Simulation summary

Formula & Symmetry & Case & Theory & Remark & Magnetic moment per atom [Bohr magnetons per atom] \\
\hline
Cr1 Fe3 O6 & R3 & (0001)-plane biaxial strain: +2%, cell clamped out of plane & PBEsol & - & 0.2 \\
CdCoO2 & R3m & - & r²SCAN & not the ground state & 0.8 \\